With r2SCAN, we obtain for Cl substituting for Al at the Σ5 (310)[001] symmetric tilt grain boundary in θ-CuAl2 (one solute atom per 0.91 nm²) (remark: not checked against measurements) a Rice-Wang change in the work of separation per solute atom (negative if embrittling) (solute left where the cleavage finds it) of -1.86 eV, a change in the work of separation per area (solute left where the cleavage finds it) of -0.33 J/m² and a free-surface segregation energy from a substitutional site in bulk CuAl2 (negative if bound) (solute left where the cleavage finds it) of -3.16 eV.
Calculations on H impurity at the Σ5 (210)[001] symmetric tilt grain boundary in face-centered cubic Rh (one solute per 0.81 nm² of boundary area) with RPBE (remark: only its sign in r2SCAN was checked against measurements) yield a Rice-Wang change in the work of separation per solute atom (negative if embrittling) (solute at its most stable site on either fracture surface) of -0.37 eV.
Calculations on Cl substituting for Si at the B20 CoSi(001)/O-terminated α-quartz SiO2(0001) coincidence interface (areal solute density 1/1.54 nm⁻², commensurate 8:7 surface cells, θ = 0°, ε(SiO2) = 2.9%, 1.8%) with PBEsol (remark: the same calculation in r2SCAN missed its lab check; an idealized interface, with no sites tried inside the SiO2; the partner has distorted; the host has moments that may be an artifact; the interface was relaxed in a higher electronic state; a lower, rearranged form isn't counted; the conductor would break within itself first; the fracture surfaces are metastable; the bare oxygen-rich face may have a lower form) yield a Rice-Wang change in the work of separation per solute atom (negative if embrittling) (solute on the CoSi fracture surface) of -1.72 eV.
Calculations on Mn at the Rh/TaN coincidence phase boundary, (111) plane of Rh against the Ta-terminated (0001) plane of WC-type TaN (areal solute density 1/1.00 nm⁻², commensurate 16:13 surface cells, θ = 13.9°, ε(TaN) = 1.5%, 1.5%) with PBEsol (remark: the same calculation in r2SCAN missed its lab check; an idealized interface, with no sites tried inside the TaN; the conductor would break within itself first) yield a Rice-Wang change in the work of separation per solute atom (negative if embrittling) (solute on the TaN fracture surface) of 1.11 eV.
Calculations on Ru impurity at the Σ5 (210)[001] symmetric tilt grain boundary in face-centered cubic Cu (one solute per 0.86 nm² of boundary area) with PBEsol (remark: only its sign in r2SCAN was checked against measurements) yield a Rice-Wang change in the work of separation per solute atom (negative if embrittling) (solute at its most stable site on either fracture surface) of -0.04 eV.
With r2SCAN, we obtain for interstitial N at the Σ3 (112)[1-10] symmetric tilt grain boundary in CsCl-type NiAl (one solute atom per 0.80 nm²) (remark: not checked against measurements) a Rice-Wang change in the work of separation per solute atom (negative if embrittling) (solute at its most stable site on either fracture surface) of -1.11 eV, a change in the work of separation per area (solute at its most stable site on either fracture surface) of -0.22 J/m² and a free-surface segregation energy from an interstitial site in bulk NiAl (negative if bound) (solute at its most stable site on either fracture surface) of -1.79 eV.
Calculations on F at the Rh(111)/3C-SiC(111) coincidence interface with Si-terminated SiC (areal solute density 1/0.75 nm⁻², commensurate 4:3 surface cells, θ = 30°, ε(SiC) = 0.7%, 0.7%) with RPBE (remark: the same calculation in r2SCAN missed its lab check; an idealized interface, with no sites tried inside the SiC; the conductor would break within itself first; includes a transfer of charge that parted faces wouldn't have) yield a Rice-Wang change in the work of separation per solute atom (negative if embrittling) (solute on the SiC fracture surface) of -4.35 eV.
Calculations on interstitial H at the coincidence interface of Si-terminated NiSi2(111) with Ti-terminated TiN(111) (one solute atom per 0.88 nm², matched at 7:12 surface cells, rotated by 10.9°, TiN strained by -2.8% and -2.8%) with RPBE (remark: the same calculation in r2SCAN missed its lab check; an idealized interface, with no sites tried inside the TiN; the conductor would break within itself first) yield a Rice-Wang change in the work of separation per solute atom (negative if embrittling) (solute on the TiN fracture surface) of -0.96 eV.
With PBEsol, we obtain for H at the coincidence interface of Ir(111) with TiN(001) (one solute atom per 1.02 nm², matched at 16:11 surface cells, rotated by 4.3°, TiN strained by 3.6% and 0.3%) (remark: the same calculation in r2SCAN missed its lab check; an idealized interface, with no sites tried inside the TiN) a Rice-Wang change in the work of separation per solute atom (negative if embrittling) (solute on the Ir fracture surface) of -0.68 eV.
Calculations on P substituting for Si at the (011) twin boundary in C54 TiSi2 (one solute atom per 1.13 nm², with a the shortest axis and c the longest) with RPBE (remark: not checked against measurements; the fracture surfaces are metastable) yield a Rice-Wang change in the work of separation per solute atom (negative if embrittling) (solute left where the cleavage finds it) of -0.50 eV.
Calculations on F at the coincidence interface of Ir(111) with two sheets of graphene (area per solute 0.83 nm², commensurate at 13:16 surface cells, twist angle of 13.9°, in-plane strains of -0.5% and -0.5% in the graphene) with rev-vdW-DF2 (remark: the same calculation in r2SCAN missed its lab check; an idealized interface, with no sites tried inside the graphene) yield a Rice-Wang change in the work of separation per solute atom (negative if embrittling) (solute on the graphene fracture surface) of 0.94 eV.
With PBEsol, we obtain for Sn at the Cu/TaN coincidence phase boundary, (111) plane of Cu against the N-terminated (0001) plane of WC-type TaN (areal solute density 1/0.66 nm⁻², commensurate 4:3 surface cells, θ = 30°, ε(TaN) = -0.6%, -0.6%) (remark: the same calculation in r2SCAN missed its lab check; an idealized interface, with no sites tried inside the TaN; the fracture surfaces are metastable) a Rice-Wang change in the work of separation per solute atom (negative if embrittling) (solute on the Cu fracture surface) of -1.47 eV.
Calculations on H at the Mo(110)/α-Al2O3(0001) coincidence interface with Al-terminated α-Al2O3 (areal solute density 1/0.77 nm⁻², commensurate 11:4 surface cells, θ = 7.1°, ε(Al2O3) = 2.4%, -3.9%) with r2SCAN (remark: this method missed its lab check; an idealized interface, with no sites tried inside the Al2O3; the cell's two interfaces act on each other across the thin layer) yield a Rice-Wang change in the work of separation per solute atom (negative if embrittling) (solute on the Mo fracture surface) of -0.22 eV and a change in the work of separation per area (solute on the Mo fracture surface) of -0.05 J/m².
With PBEsol, we obtain for Si-site Sb at the coincidence heterointerface of CoSi2(111) (Si termination) with Si3N4(0001) (β phase) (areal solute density 1/0.49 nm⁻², commensurate 4:1 surface cells, θ = 0°, ε(Si3N4) = -1.2%, -1.2%) (remark: the same calculation in r2SCAN missed its lab check; an idealized interface, with no sites tried inside the Si3N4; the fracture surfaces are metastable) a Rice-Wang change in the work of separation per solute atom (negative if embrittling) (solute on the CoSi2 fracture surface) of -2.05 eV.
Calculations on Te at the fcc Ag Σ9 (221)[1-10] symmetric tilt GB (one solute per 0.76 nm² of boundary area) with r2SCAN (remark: only its sign was checked against measurements) yield a Rice-Wang change in the work of separation per solute atom (negative if embrittling) (solute at its most stable site on either fracture surface) of -1.36 eV and a change in the work of separation per area (solute at its most stable site on either fracture surface) of -0.29 J/m².
With PBEsol, we obtain for interstitial O at the coincidence interface of tetragonal MoSi2(110) with Ru(0001) (A = 1.24 nm² per solute, coincidence lattice of 7:19 surface meshes, azimuthal rotation 4.2°, Ru strained by 1.6% and 1.3%) (remark: the same calculation in r2SCAN missed its lab check; an idealized interface, with no sites tried inside the Ru; the conductor would break within itself first) a Rice-Wang change in the work of separation per solute atom (negative if embrittling) (solute on the Ru fracture surface) of -2.78 eV.
Calculations on interstitial H at the coincidence interface of Al3Sc(111) with N-terminated TiN(111) (one solute atom per 0.87 nm², matched at 1:4 surface cells, rotated by 0°, TiN strained by -3.4% and -3.4%) with PBEsol (remark: the same calculation in r2SCAN missed its lab check; an idealized interface, with no sites tried inside the TiN; the conductor would break within itself first) yield a Rice-Wang change in the work of separation per solute atom (negative if embrittling) (solute on the TiN fracture surface) of -1.51 eV.
Calculations on B at the bcc-Mo Σ17 (530)[001] symmetric tilt grain boundary (one solute per 0.87 nm² of boundary area) with r2SCAN (remark: only its sign was checked against measurements) yield a Rice-Wang change in the work of separation per solute atom (negative if embrittling) (solute at its most stable site on either fracture surface) of 0.17 eV and a change in the work of separation per area (solute at its most stable site on either fracture surface) of 0.03 J/m².
With r2SCAN, we obtain for C at the coincidence-site interface formed by joining Ir(111) to Ti(0001) (A = 1.02 nm² per solute, coincidence lattice of 16:13 surface meshes, azimuthal rotation 13.9°, Ti strained by 2.7% and 2.7%) (remark: this method missed its lab check; an idealized interface, with no sites tried inside the Ti; the interface's composition is only metastable; a lower structure may exist; the conductor would break within itself first) a Rice-Wang change in the work of separation per solute atom (negative if embrittling) (solute on the Ti fracture surface) of -1.06 eV and a change in the work of separation per area (solute on the Ti fracture surface) of -0.17 J/m².
Calculations on the Σ3 [1-10](111) symmetric tilt grain boundary in RuAl of CsCl type, doped with B on an interstitial site (one solute per 0.62 nm² of boundary area) with r2SCAN (remark: not checked against measurements; the fracture surfaces are metastable; the host has moments that may be an artifact) yield a Rice-Wang change in the work of separation per solute atom (negative if embrittling) (solute at its most stable site on either fracture surface) of -1.86 eV, a change in the work of separation per area (solute at its most stable site on either fracture surface) of -0.48 J/m² and a free-surface segregation energy from an interstitial site in bulk RuAl (negative if bound) (solute at its most stable site on either fracture surface) of -2.00 eV.
With PBEsol, we obtain for In at the (10-12)[1-210] symmetric tilt grain boundary of hcp Ru (one solute per 0.69 nm² of boundary area) (remark: only its sign in r2SCAN was checked against measurements) a Rice-Wang change in the work of separation per solute atom (negative if embrittling) (solute at its most stable site on either fracture surface) of -2.26 eV.
With r2SCAN, we obtain for Cl substituting for W at the coincidence interface of tetragonal WSi2(110) with Si-terminated 3C-SiC(111) (areal solute density 1/0.71 nm⁻², commensurate 4:9 surface cells, θ = 0.2°, ε(SiC) = -1.7%, -2.5%) (remark: this method missed its lab check; an idealized interface, with no sites tried inside the SiC) a Rice-Wang change in the work of separation per solute atom (negative if embrittling) (solute on the WSi2 fracture surface) of -2.92 eV and a change in the work of separation per area (solute on the WSi2 fracture surface) of -0.66 J/m².
With r2SCAN, we obtain for Pd at the coincidence interface of Cu(111) with Si-terminated 3C-SiC(111) (one solute atom per 0.72 nm², matched at 13:9 surface cells, rotated by 13.9°, SiC strained by -1.4% and -1.4%) (remark: this method missed its lab check; an idealized interface, with no sites tried inside the SiC; the conductor would break within itself first; includes a transfer of charge that parted faces wouldn't have) a Rice-Wang change in the work of separation per solute atom (negative if embrittling) (solute on the SiC fracture surface) of -0.20 eV and a change in the work of separation per area (solute on the SiC fracture surface) of -0.04 J/m².
With RPBE, we obtain for W at the coincidence interface of Mo(110) with bcc Ta(110) (one solute atom per 0.63 nm², matched at 9:8 surface cells, rotated by 19.5°, Ta strained by 1.1% and 1.1%) (remark: the same calculation in r2SCAN missed its lab check; an idealized interface, with no sites tried inside the Ta; an atom of the conductor has entered the other material) a Rice-Wang change in the work of separation per solute atom (negative if embrittling) (solute on the Ta fracture surface) of 1.71 eV.